Computed values

Formula, Case, Method, Rise of the NH (at 59.51 fs) [Å], Rise of the NH (at 74.95 fs) [Å], Rise of the NH (at 91.82 fs) [Å]
β-Si3N4(0001) with 6.0 OH and 6.0 NH per nm², "recoil ejection of NH from the surface, kick along the outward normal to the group NH as a whole, which has 2 N-Si bonds to the surface and whose N lies 1.35 Å below the highest atom, 1.50 nm² cell at 0 K, one trajectory after a recoil of 11.47 eV", r²SCAN molecular dynamics, 3.52, 4.01, 4.52